DFT results

La2Pd6In (P-3m1), (10-11) surface, 7.7 Å film by r²SCAN -> calculated energy band gap 0.0 eV
Hf$_{3}$C$_{2}$N (P$\bar{3}$m1, No. 164), (10$\bar{1}$0) face, 11.2 Å film by r²SCAN -> calculated energy band gap 0.0 eV